Simulation summary

According to PBE, orthorhombic Sc2YN3 in Immm (remark: without LO-TO splitting) has a highest optical phonon frequency at Γ of 534 cm^-1.
According to EAM (force field), orthorhombic CoAg3 in Cmmm has a mean atomic volume of 16.0 Å3/atom.
According to PBE, rhombohedral Zr2MnCoSe2 in R3m (-2% biaxial strain parallel to (0001)) has an E_strain of 9.302 meV atom⁻¹ and a half-trace of the in-plane stress tensor (compression negative) of -4.443 GPa.
At the PET-OMAD-S (machine-learned potential) level, chalcopyrite ZnSiSb2 shows an elastic constant C44 of 39.82 GPa, a Poisson's ratio from the Hill-averaged bulk and shear moduli of 0.255, a polycrystalline longitudinal sound velocity of 4.220 km/s, a transverse wave speed c_T in a polycrystalline solid of 2.421 km/s and a Debye temperature Θ_D from the average sound velocity of 266.7 K.